Computed values

r2SCAN-L predicts that TlLiRbSb in R3m has an electron effective mass of 0.31 m_e.
r²SCAN gives GaCuPdTi in F-43m a formation energy of -0.49 eV/atom.